DFT results

formula & space group & functional & hole mass (along b) [m_e] \\
\hline
RbSrAlF6 & Imma, no. 74 & r2SCAN meta-GGA & 4.1 \\